Calculated properties

## aluminum nitride, defect pair of Al-site Zr and Al-site B, in its lowest form at each charge
r2SCAN meta-GGA results
remark: not checked against measurements
defect relaxation volume in charge state +1 at EF = E_VBM: -1.6 Å^3
defect relaxation volume in charge state +1 at EF = E_CBM: 5.1 Å^3
formation energy shift per percent of tensile biaxial (001) strain, q = +1, at EF = EV: 76 meV/%
strain derivative of the defect formation energy for uniaxial stress along [100] (tensile strain positive), charge state +1, EF at the VBM, minimum over defect orientations: 14 meV/%
formation energy change per unit tensile strain under [100] uniaxial stress, highest value over orientations, q = +1, EF at the valence band maximum: 34 meV/%

## β-Si3N4(0001) (NH2: 6.0 nm⁻², NH: 6.0 nm⁻²), etch step (*N)2(*NH)Sn(NH2) + HF(g) + H2O(g) → (*N)2(*NH)SnF + H2O(g) + NH3(g) (HF replacing NH2, with H2O as the proton's relay; Sn in place of the reacting Si atom), 1.50 nm² cell
transition-state theory on HSE06-D3(BJ)//r2SCAN+rVV10 with a ωB97M-V cluster correction results
remark: r2SCAN+rVV10 missed its lab check on barriers; a proton is already shared or passed in the adsorbed state; the products lie above the transition state
log10(k/s⁻¹) for barrier crossing from the adsorbed state at 25 °C: 5.9
log10(k/s⁻¹) for barrier crossing from the adsorbed state at 250 °C: 8.7
log10(k/s⁻¹) for barrier crossing from the adsorbed state at 600 °C: 10.2

## As vacancy near the heterointerface of Al0.25Ga0.75As grown pseudomorphically on GaAs(001), 2.1 Å into the Al0.25Ga0.75As from interface 1, at a site bonded to 1 Al + 3 Ga
HSE06 hybrid DFT results
remark: one site in one model; a metastable level; not converged with the cell's size; this method missed its lab check; includes rebonding
ET,vert(-2→-3) − EV(GaAs): 1.42 eV
Franck-Condon relaxation energy in charge state -3 after the vertical transition from -2: 0.35 eV
ET,vert(-3→-2) − EV(GaAs): 0.78 eV
Franck-Condon relaxation energy in charge state -2 after the vertical transition from -3: 0.29 eV
total mass-weighted displacement, -2/-3: 3.4 amu^½ Å

## pristine C54 TiSi2(001), surface Ti atom (bonded to 8 Si, and to I of the adsorbate; level with the adsorbate-free surface's top heavy atom; one of 4 alike) beside reacted SiI4 (split into Si (on Si and Ti) and 4 × I (on Ti)), coverage 0.64 per nm²
PBEsol ΔSCF on r2SCAN+rVV10 geometries results
remark: its lab check passed, but had no case like this; the thin slab distorts; the surface is metastable, as it has a lower form; other products may be lower
Ti 2p3/2 chemical shift referenced to the substrate's own Ti 2p3/2 line: 0.63 eV

## Si dangling bond (backed by three Si) with added S near the interface of SiO2 on Si0.75Ge0.25(001) strained to Si, 0.8 Å into the Si0.75Ge0.25 from interface 2
TASK results
remark: one site in one model; shallow levels aren't counted; a lower structure may be missing; the passivant also bonds to other atoms; the defect moves or rebonds away from this site; a nearby site is lower
q (E_VBM ≤ EF ≤ E_CBM, Si0.75Ge0.25): 0.00 e

## layered hexagonal phase of Al0.75Sc0.25N with hafnium on 6.25% of the cation sites and a compensating cation-vacancy concentration of 2.08% of those sites, constrained to stay flat, clamped to the wurtzite phase's (0001) plane at -1% biaxial strain, one quasi-random Al32Sc12Hf3N48 cell
r2SCAN meta-GGA results
remark: not checked against measurements
ΔE relative to the wurtzite film: 262.8 meV per formula unit

## an O dangling bond (backed by three Hf) near the interface of amorphous HfO2 on monolayer WS2, 1.8 Å into the amorphous HfO2 from interface 1, total charge 0, reaction: O-H → bare O + H on a nearby anion
r2SCAN+rVV10 + harmonic transition-state theory results
remark: one path at one site in one model; only H's modes are counted; no tunnelling; not checked against measurements
forward H/D kinetic isotope effect at 125 °C: 3.7
forward H/D kinetic isotope effect at 400 °C: 2.4
reverse-rate isotope ratio, H over D, at T = 125 °C: 3.2
reverse-rate isotope ratio, H over D, at T = 400 °C: 2.1

## clean Si(001)-2×1, band of the wag of NH2 bonded to Ge (mixed with the Ge-N stretch of NH2 bonded to Ge; one mode per cell) at the reacting site after the step NH3(g) → NH2* + H* (at neighbouring atoms of two dimers in one row (bare Ge and bare Ge)), 2.4 nm² cell
r2SCAN+rVV10 results
remark: not checked against measurements; the product may have lower forms
infrared intensity per cell for polarization perpendicular to the surface: 3.3 km/mol

## gaseous BMe3(NHMe2), name: (dimethylamine)trimethylboron
ωB97X-D3(BJ) results
center–ligand internuclear distance R(B–C): 1.628 Å
distance between the boron and nitrogen atoms: 1.707 Å
θ_min(C–B–C): 111 deg
largest angle subtended at B by two C atoms: 113 deg
C-B-N bond angle (min.): 105 deg
∠(C–B–N)_max: 108 deg

## Si vacancy with added H near the interface of HfO2 on Si(001), 3.1 Å into the Si from interface 1, the upper (001) face of Si against HfO2
HISS results
remark: one site in one model; includes a wider rearrangement of the stack; its rebonding leaves an atom further out short of a bond; the passivant doesn't stay bonded at the defect; its depth differs with its charge; not checked against measurements
defect passivation energy with chemical potentials set by H2 molecules (Fermi energy at Si midgap, negative if exothermic): -0.66 eV

## SiO2-on-Si3N4 structure, N atom (bonded to 2 Si at 1.68 to 1.72 Å and 1 Al at 1.86 Å; bonded to the added Al; 2.9 Å into the amorphous Si3N4 from the interface) at a Si dangling bond (backed by three N) with Al in place of the Si (charge -1; spin moment 1 μB; 2.1 Å into the amorphous Si3N4 from the interface) in a stack
r2SCAN ΔSCF on HSE06 geometries results
remark: atoms' shifts narrowly missed their lab check; one small model of the interface; the mean of any spin-split line
N 1s core-level shift relative to the same atom in the defect-free structure: -1.64 eV

## Ga_As near the interface of Al2O3-capped, cation-terminated In0.5Ga0.5As(001), 7.9 Å into the In0.5Ga0.5As from interface 2, the lower cation-terminated (001) face of In0.5Ga0.5As against Al2O3, at a site bonded to 2 Ga + 2 In
r2SCAN meta-GGA results
remark: one site in one model; one charge is only metastable; the same calculation in HSE06 missed its lab check
defect transition level (+1/0) above EV of In0.5Ga0.5As: -0.21 eV
defect transition level (-1/-2) above EV of In0.5Ga0.5As: 0.56 eV

## zinc blende Zn0.67Mg0.33O with Ca on 16.7% of the cation sites, stress-free, one quasi-random Zn24Mg16Ca8O48 cell
r2SCAN+rVV10 results
effective coordination number (ECN) of Zn: 4.0
average bond length of Zn: 1.981 Å
effective coordination number (ECN) of Mg: 4.0
average bond length of Mg: 1.969 Å
effective coordination number (ECN) of Ca: 4.0
average bond length of Ca: 2.202 Å

## one CO2 molecule on a free-standing h-BN monolayer with a pore of four hexagons fused like pyrene (16 atoms removed), each of the 10 pore-edge atoms saturated by one H, the relaxed defect's two sides differ, and one is called the upper
RPBE-D3(0) on r2SCAN+rVV10 geometries results
remark: r2SCAN+rVV10 missed its lab check on the few such cases measured
physisorption energy on the upper side, negative if bound: -0.260 eV

## chlorine substituting for nickel at the coincidence interface of NiAl(110) with N-terminated wurtzite-type AlN(000-1), one solute atom per 0.93 nm², matched at 8:11 surface cells, rotated by 12.4°, AlN strained by 3.7% and -2.7%
r2SCAN meta-GGA results
remark: this method missed its lab check; an idealized interface, with no sites tried inside the AlN; a lower, rearranged form isn't counted; the conductor would break within itself first
Rice-Wang ΔW_sep per solute, solute retained on the cleaved NiAl surface (< 0 embrittling): -1.98 eV
ΔW_sep (solute on the NiAl fracture surface): -0.34 J/m2

## AlClI3 on the (101) face of Al/Cu-terminated θ-CuAl2
optB88-vdW//rev-vdW-DF2 results
remark: the same calculation in rev-vdW-DF2 missed its lab check; some starts fell apart, so it may be short-lived
ΔE_form (ref. Al(s), HCl(g), HI(g), H2(g)): -5.94 eV

## the gas-phase protolysis TiI4 + CH3SH → Ti(CH3S)I3 + HI
r2SCAN-D4//ωB97X-D3(BJ) results
remark: the same calculation in ωB97M-V missed its lab check on transition metals' reaction enthalpies
ΔHr(T = 298 K): 35.4 kJ mol⁻¹

## Co substituting for Ru at the coincidence interface of RuAl(110) with Si-terminated 3C-SiC(111), one solute atom per 1.64 nm², matched at 13:20 surface cells, rotated by 16.1°, SiC strained by 0.8% and -1.3%
r2SCAN meta-GGA results
remark: this method missed its lab check; an idealized interface, with no sites tried inside the SiC; includes a transfer of charge that parted faces wouldn't have
Rice-Wang ΔW_sep per solute, solute retained on the cleaved SiC surface (< 0 embrittling): 1.00 eV
ΔW_sep (solute on the SiC fracture surface): 0.10 J/m2

## the reaction Ir(cyclo[CH2CHCHCHCHCH])(MeCp)* → Ir(MeCp)* + cyclo[CH2CHCHCHCHCH]* on Ir(111)
harmonic transition-state theory on optB88-vdW//rev-vdW-DF2 results
remark: the same calculation in rev-vdW-DF2 missed its lab check on barriers; an adsorbate's ring lies on the surface, and has nearly left its metal; the barrier may be far too high, as the path may not begin at the reactant's lowest pose
log10 of the forward rate coefficient in s⁻¹ at 200 °C: 6.8
log10 of the forward rate coefficient in s⁻¹ at 300 °C: 8.0
log10 of the forward rate coefficient in s⁻¹ at 400 °C: 8.9

## Si-C bond oxidation of SiF3-CH2SiH3 (cluster model for SiC or SiCO) by aqueous peroxyacetic acid, 3 further explicit waters, etchant at 1 mol/L, multistep oxidation
ωB97M-V/C-PCM//B3LYP-D4 results
remark: this method missed its lab check
Gibbs energy change ΔG for forming the prereaction complex from the separated reactants at 25 °C: 34.2 kJ mol⁻¹
Gibbs energy of the first transition state relative to the separated reactants (2 Si-O bonds form and H transfer, 25 °C): 83.3 kJ/mol
Gibbs free energy of the intermediate (adduct) relative to the separated reactants at 25 °C: 57.7 kJ mol⁻¹
relative free energy of the product complex (PC) at 25 °C, with the sum of the isolated reactants set to zero: -282.6 kJ mol⁻¹

## Ga-Zn-O in the amorphous phase (Ga:Zn at. ratio 1:5), Zn atom (bonded to 4 O at 1.98 to 2.04 Å) (the lower in coupling of 2 such), defect-free, quenched sample 6
r2SCAN with semicore states results
remark: such values missed their lab check; a learned potential made the glass
⁶⁷Zn quadrupole coupling C_Q (eQV_zz/h): 23.4 MHz

## zinc telluride, defect pair of Te-site P and Zn-site Al, charge 0, C3v symmetry, local vibrational mode: the 4th highest of 6 found about its light atoms, shared by the defect's Al and P
r2SCAN meta-GGA results
remark: the defect has a further local mode, which wasn't calculated; further local modes may be missing
fractional contribution of the defect's phosphorus atom to the kinetic energy of the mode: 0.28
fractional contribution of the defect's aluminum atom to the kinetic energy of the mode: 0.27
largest single-atom fractional contribution to the mode kinetic energy among the 3 Zn neighbors 2.36 Å away from the P of the defect: 0.12
2nd highest kinetic energy distribution (KED) fraction among the 3 zinc atoms 2.36 Å from the defect's phosphorus: 0.12
3rd highest kinetic energy distribution (KED) fraction among the 3 zinc atoms 2.36 Å from the defect's phosphorus: 0.12
angle of the mode eigenvector to a ⟨111⟩ axis at the defect's phosphorus atom: 0 deg

## In-Zn-O in the amorphous phase (In:Zn at. ratio 1:2), O atom (bonded to 3 In and 1 Zn; 3.23 Å from the defect) at interstitial H (charge +1; as a hydroxyl; nearest metals Zn at 2.2 Å, Zn at 2.5 Å, In at 2.6 Å, In at 2.6 Å and In at 2.8 Å)
r2SCAN meta-GGA results
remark: such values missed their lab check; a learned potential made the glass
¹⁷O quadrupole coupling C_Q (eQV_zz/h): -2.06 MHz
asymmetry parameter η of the electric field gradient tensor: 0.60

## Al-doped ZnTe (F-43m, 6.25% of Zn sites substituted, 1.1×10²¹ cm⁻³), periodic array of neutral dopants, at the undoped r2SCAN+rVV10 lattice
r2SCAN meta-GGA results
remark: not checked against measurements; rough, as the carriers share unlike valleys
average linear lattice expansion if the cell were free to relax: 0.415 %
dopant lattice expansion coefficient β = (Δa/a)/N: 3.73 Å^3
calculated Eg(strained) − Eg(unstrained) for the dopant-induced lattice strain alone: -0.064 eV

## S_O near the a-HfO2/monolayer MoS2 interface, 5.5 Å into the amorphous HfO2 from interface 2, at a site bonded to 3 Hf
HSE06+D3(BJ) results
remark: one site in one model; its depth differs with its charge
spin-only total magnetic moment of the supercell, charge state +4: 0.00 μB
shortest interatomic distance from the S atom to a bonded neighbour, O, charge state +4: 1.589 Å
net atomic charge on the S atom from IAO population analysis, charge state +4: 0.95 e

## a-HfO2 surface, OH coverage 6.7 nm⁻², etch step *Hf + *OH + HF(g) + HF(g) → *Hf-F + HF(g) + H2O(g) (HF turning OH into H2O, with a second HF as the proton's relay), 1.19 nm² cell
r2SCAN+rVV10 results
remark: not checked against measurements; a better way to the gas may need less; one patch of a glass that a learned potential made
E_des,total (both gaseous products): 2.07 eV

## antiparallel bilayer of MoGe2N4 in AbBcBbA CbBaBbC stacking, sites lettered from the bottom, anions in capitals
optB86b-vdW results
remark: not checked against measurements
VB edge position relative to E_vac on the upper side: -5.640 eV
energy of the conduction band bottom with the top-side vacuum level set to zero: -4.697 eV

## anatase titanium dioxide, defect pair of Ti-site Y and Ti-site Al, charge -1, spin 1/2, about Cs symmetry, nucleus: Y with 6 O at 2.12 to 2.34 Å, part of the defect, 2.34 Å from the atom with the most spin
DD-PBE0 on HSE06 geometries results
remark: this charge is never the stable one
net unpaired spin inside the atomic Voronoi polyhedron: -0.001 electrons

## the aqueous cleavage of the Ge-Ge bond of Ge(GeH3)2(OH)-GeH3 (a cluster model of germanium) by acid hydrolysis with H3O⁺, 3 further explicit waters, etchant at 1 mol/L, direct path with no adduct
LC-ωPBE-D3(BJ)/SMD//B3LYP-D4 results
remark: this method missed its lab check; probably too high, as the hydronium must stay beside the bond; ωB97M-V's barriers for Ge and SiGe are far above those from measured etch rates
activation free energy at 25 °C (largest rise from the reactants or any earlier minimum): 179.9 kJ mol⁻¹
common logarithm of the transition-state theory (TST) rate per bond per second in 1 molar etchant at 25 °C: -18.7

## tetragonal PbTiO3 in P4mm, Be on Ti's site, with the pure elements as reservoirs
HSE06 hybrid DFT results
remark: a hybrid suits this metal reservoir poorly; not checked against measurements
formation energy with the Fermi level at midgap: 4.15 eV
ground-state defect charge for EF − EV = Eg/2: -2 e
formation energy E_f of the defect with charge 0 for a Fermi level at the top of the valence band: 6.21 eV
formation energy E_f of the defect with charge -2 for a Fermi level at the top of the valence band: 7.27 eV

## amorphous In-Ga-Zn oxide (In:Ga:Zn = 1:1:2), O atom (bonded to 1 In and 3 Zn at 1.96 to 2.22 Å), defect-free, quenched sample 7
LAK on r2SCAN geometries results
remark: such values missed their lab check; a learned potential made the glass
¹⁷O quadrupole coupling C_Q (eQV_zz/h): 2.35 MHz

## single Bi adatom on monolayer WSe2
r2SCAN+rVV10 results
remark: this method missed its lab check on barriers
adatom migration barrier for hopping in the most favorable direction: 0.016 eV